Computed values

| formula | symmetry | case | theory | remark | result |
|---|---|---|---|---|---|
| reaction Cu(P(CH3)3)(Cp)* → Cu(cyclo[CCHCHCHCH])(P(CH3)3)* + H* on Al-terminated θ-CuAl2(001) precovered with 6.6 CH3 per nm² | - | 1.83 nm² of surface per periodic cell | harmonic transition-state theory on r2SCAN+rVV10//rev-vdW-DF2 | the same calculation in rev-vdW-DF2 missed its lab check on clean surfaces' barriers; the surface itself rearranges; the layer rearranges into a higher form than its reference, and a lower one may exist; may be too fast, as any rise to the separated fragments isn't counted | log10(k_1/s⁻¹), forward step, T = 200 °C 2.1; log10(k_1/s⁻¹), forward step, T = 300 °C 3.7; log10(k_1/s⁻¹), forward step, T = 400 °C 4.9 |
| initially bare Ge(100), with buckled dimers (p(2×2)), after adsorbing 12.5 I per nm² | - | 1.28 nm² cell | r2SCAN+rVV10 | a lower structure may exist; a rebuilt layer, which a real surface needn't reach | mean net atomic charge (Bader) of added I with 1 Ge neighbors -0.35 e; mean I-Ge bond length for added I bonded to 1 Ge 2.602 Å |
| bixbyite diindium trioxide | Ia-3 | Ca-on-In substitution, 6-coordinate In site, mean In–O bond length 2.18 Å, spin-only moments 2 μB (charge +1) and 1 μB (charge 0) | DD-r2SCAN | the same atoms are lower as another defect; the host also self-traps holes; such values missed their lab check | vertical photoionisation energy for hole release from charge state +1 2.23 eV |
| indium gallium zinc oxide | P2/m | Hf-on-In substitution neighboring a W-on-In substitution, ordered cation sublattice, on the In site of 6 O neighbours (2.19 Å mean bond length) and the In site of 6 O neighbours (2.19 Å mean bond length), net spin 1 μB at +3, 2 μB at +2, in a metastable state at +2 | DD-r2SCAN | the pair isn't bound at some charges; from an extrapolated curve; such barriers missed their lab check, and real ones can be far lower | classical electron-capture energy barrier from the crossing of the configuration-coordinate curves, initial charge +3 0.00 eV; E_b,p (classical, CC diagram, q = +2 before capture) 1.05 eV |
| a-In-Ga-O (cation ratio In:Ga = 3:1) | - | O atom (bonded to 4 In; 1.82 Å from the defect) at interstitial H (charge -1; as a hydroxyl; nearest metals In at 2.6 Å, In at 2.6 Å, In at 2.7 Å, In at 2.7 Å and In at 3.1 Å) | r²SCAN | not checked against measurements; a learned potential made the glass; metals trap two of the electrons, and in HSE06 such forms are almost never as stable as charge +1; includes a lasting rearrangement of the glass; without the cell's charged background, about 0.2 eV higher per unit of positive charge; with the core hole its sign may differ | initial-state chemical shift of the O 1s binding energy from its mean in the defect-free film -0.31 eV; ΔE_B(O 1s, initial state) with respect to the same site in the defect-free cell 0.08 eV |
| wurtzite gallium mononitride | - | Ca-on-Ga substitution neighboring an interstitial Li atom, charge +1, spin 1/2, about Cs symmetry, nucleus: N with 3 Ga at 1.96 to 2.00 Å and 1 Ca at 2.17 Å, with the most spin | HSE06 | - | ¹⁴N isotropic hyperfine coupling constant 33.3 MHz; nitrogen-14 anisotropic hyperfine parameter (A∥ − a)/2 36.4 MHz; ¹⁴N nuclear quadrupole coupling constant 3.79 MHz; quadrupole asymmetry parameter 0.04; spin-up minus spin-down electron count in the atom's Voronoi cell 0.764 electrons; s-projected spin magnetization within the atom's PAW sphere 0.021 electrons |
| homogeneous gas reaction in which IrCl(CO)2 oxidatively adds SiH2Cl2 to afford IrH(SiHCl2)Cl(CO)2 | - | - | ωB97M-V//ωB97X-D3(BJ) | this method missed its lab check on transition metals' reaction enthalpies | ΔG_rxn (400 °C, 1 bar) -23.8 kJ mol⁻¹ |
| Al-site vacancy defect within a 180° ferroelectric domain wall lying in the (21-30) plane of wurtzite AlN | - | IDB*-type boundary kinked every 2½ cells, advancing by displacement of its kinks, defect in the -3 charge state, 123 Å² of wall per defect | HSE06 on r2SCAN+rVV10 geometries | not checked against measurements; uncorrected for its images' field, which can attract the wall | highest overall energy barrier for domain-wall motion past the defect in the easier direction 2.213 eV; overall activation energy for the domain wall to cross the defect, harder direction 2.253 eV |
| Ruddlesden-Popper Ba4Zr3O10 | - | (001) film at -2% biaxial strain, space group Cmce, the ideal Ruddlesden-Popper cell's axes a ≤ b, single domain at 0 K and fixed strain | LDA | not checked against measurements; the Ruddlesden-Popper cell can't hold tilts that may lower it | average static dielectric constant 33.5; static relative permittivity along the film normal 28.9; static dielectric constant along a 35.8; static dielectric tensor component ε_bb 35.8; static relative permittivity along the c axis 28.9 |
| amorphous In-Ga oxide (In:Ga = 2:1) | - | O atom (bonded to 4 In; 2.65 Å from the defect) at interstitial H (charge -1; as H on metal; nearest metals In at 1.8 Å, In at 1.9 Å, In at 2.9 Å, In at 3.0 Å and Ga at 3.7 Å) | r²SCAN | not checked against measurements; a learned potential made the glass; usually not the lowest form at this charge; without the cell's charged background, about 0.2 eV higher per unit of positive charge; with the core hole its sign may differ | initial-state chemical shift of the O 1s binding energy from its mean in the defect-free film -0.23 eV; ΔE_B(O 1s, initial state) with respect to the same site in the defect-free cell 0.04 eV |
| Sb_5 on Ru(0001) with 1 ML of H in fcc hollows | - | prior to any reaction with the substrate | RPBE | the same calculation in r2SCAN+rVV10 missed its lab check; a larger cell may hold a lower, longer shape | energy of the heaped or upright form relative to the flat-lying form 1.12 eV |
| amorphous In-Ga oxide (In:Ga = 1:2) | - | Ga atom (bonded to 5 O; 3.92 Å from the defect) (the lower in coupling of 2 such) at an O vacancy holding one H (charge +1; as H on metal; the missing O was bonded to 3 In and 1 Ga; nearest metals Ga at 1.9 Å, In at 2.1 Å, In at 2.3 Å, In at 2.7 Å and In at 3.6 Å) | HSE06 on r2SCAN geometries | such values missed their lab check; a learned potential made the glass; the sign means little, as η is near 1 | gallium-71 quadrupolar coupling C_Q -22.9 MHz |
| α-cristobalite SiO2(101) with 4.9 single silanols per nm² | - | reaction O-SnBr3* + H2O → O-SnBr2(OH)* + HBr (co-reactant's ligand exchange; following O-H* + SnBr4 → O-SnBr3* + HBr; the grafted Sn is bonded to one O of the surface), 1.63 nm² cell | r2SCAN+rVV10 | charges from the smooth valence density | q_Bader(reacting Sn) at the TS 2.09 e; q_Bader(reacting Br) at the TS -0.62 e |
| zinc-blende GaAs | F-43m | Ir on Ga's site, charge 0, spin 1, about Cs symmetry, nucleus: Ga with 4 As at 2.45 to 2.46 Å, 4.01 Å from the atom with the most spin, mean of 2 alike | PBEsol on HSE06 geometries | the ground state is unsure; the isotropic part lacks core polarization | A_iso(⁶⁹Ga) 55.6 MHz; ⁶⁹Ga anisotropic hyperfine parameter b (A∥ = a + 2b) 2.73 MHz |
| F-43m AlP host with tin incorporated at 3.12% of the aluminum lattice positions (7.6×10²⁰ cm⁻³) | - | periodically repeated neutral dopants, lattice constants fixed at the undoped r2SCAN values, no SOC | r²SCAN | the same calculation in HSE06 missed its lab check | calculated shift in bandgap energy from the undoped to the doped crystal (host-like band edges) -0.017 eV |
| N-doped Pca2₁ Hf0.5Zr0.5O2 with N substituting on 3.12% of the anion sublattice and compensating O vacancies on 1.56% of O sites | - | uniform switching with polar-spacer interchange, (111) film, ε_biax = +2%, one quasirandom Hf16Zr16O61N2 cell | r2SCAN+rVV10 | this method missed its lab check; real films switch at far lower fields | forward intrinsic coercive field (maximum-slope estimate from the switching path) 8.8 MV/cm; intrinsic coercive field for backward switching, from the steepest slope of the energy path 5.6 MV/cm |
| β-Ga2O3 | C2/m | Se on O's site, charge +2, on the O site with 3 Ga at 1.84 to 1.94 Å, atom: O with 1 Se at 1.86 Å and 2 Ga at 1.94 to 2.13 Å, 1.9 Å from the defect | HSE06 ΔSCF on r2SCAN geometries | such values missed their lab check | oxygen 1s core-electron binding energy minus its value at the same site in the defect-free lattice 2.13 eV; O 1s core-level binding energy shift relative to the average over O sites in the perfect crystal 1.90 eV |
| anatase-type TiO2 with Ti-site co-doping by 1 Y and 1 V per 16 formula units | - | space group P1, lowest-energy configuration sampled, fully relaxed at zero pressure, a ≤ b in the parent anatase frame, single domain, strain held fixed, 0 K | r2SCAN+rVV10 with PBEsol's Born charges and ε∞ | this method missed its lab check; the cell is polar, so this may be a frozen ferroelectric's response | average static dielectric constant 43.7; static dielectric constant along a 46.2; static dielectric tensor component ε_bb 56.4; static relative permittivity along the c axis 28.5 |
| hexagonal lanthanum sesquioxide | - | Si-on-La substitution neighboring a Sr-on-La substitution, charge 0, C1 but nearly Cs symmetry, local vibrational mode: the 4th highest of 4 | r²SCAN | - | fractional contribution to the kinetic energy of the mode from one oxygen atom located 1.66 Å from the defect silicon 0.30; KE(O)/KE(mode) for O at 1.65 Å from defect Si (higher ratio of 2 such atoms) 0.26; KE(defect Si)/KE(mode) 0.22; fraction of the mode's kinetic energy on an O atom 1.65 Å from the defect's Si (smaller fraction of 2 such atoms) 0.18; angle between the c axis and the displacement of the defect Si atom 12 deg |
| bare (100) facet of NiO | - | etch step COF2(g) → COF (on 1 Ni and 1 O) + F (on 2 Ni), with the surface's Ni-O parted (COF2 breaking its C-F bond), simulation cell with a 1.38 nm² cross-section parallel to the surface | r2SCAN+rVV10 | no Hubbard U; the saddle covers only a later part of the step; the saddle covers only part of the step; the saddle may be that of another motion | Bader charge of the reacting Ni at the TS 1.31 e; Bader charge of the reacting O at the TS -1.29 e; Bader charge of the reacting C at the TS 2.40 e; Bader charge of the reacting F at the TS -0.75 e |
| OsAl | Pm-3m | bromine trapped by the aluminum vacancy, Br coordination: 8 Os + 6 Al | r²SCAN | - | smallest ħω of the three localized Br modes in a rigid host lattice 15 meV; ħω_2 of Br in the frozen host (ω_1 ≤ ω_2 ≤ ω_3) 15 meV; highest vibrational mode energy ħω of Br (host atoms fixed) 15 meV |
| SiO2/Si(001) interface | - | Si dangling bond (backed by three Si, a centre of the Pb family) near the interface, 0.9 Å into the Si from interface 1, total charge 0, reaction: Si-H + H2O → Si-OH + H2 | r2SCAN+rVV10 | one path at one site in one model; the reactants have a lower arrangement; not checked against measurements | energy of the initial state with respect to a lone neutral passivated site and a free H2O molecule -0.03 eV |
| HfF4 (100) surface | - | ligand transfer F* + BF2Cl → Cl* + BF3, which hands Cl to a top Hf atom (originally bonded to 6 F), simulation cell with a 1.52 nm² cross-section parallel to the surface | HSE06-D3(BJ)//r2SCAN+rVV10 | r2SCAN+rVV10 missed its lab check on barriers | activation energy from the adsorbed state 0.03 eV; TS energy relative to separated reactants -0.58 eV; E_a,rev (from the adsorbed products) 0.00 eV |
| silicon monovacancy near the interface of HfSiO4 with the (001) face of silicon | - | HfSiO4/Si(001) interface 1 at the upper face of the Si, 4.6 Å deep in Si, site with Si coordination number 4 | HSE06 | one site in one model; a nearby site is lower; a lower state of another sort isn't counted; not converged with the cell's size; this method missed its lab check; includes rebonding | vertical trap level E_T − E_V(Si) for charge 0 → -1 1.15 eV; relaxation energy after the vertical transition from charge 0 to -1 0.36 eV; vertical trap level E_T − E_V(Si) for charge -1 → 0 0.33 eV; relaxation energy after the vertical transition from charge -1 to 0 0.46 eV; offset ΔQ of the potential energy minima in the configuration coordinate diagram, 0/-1 6.5 amu^½ Å |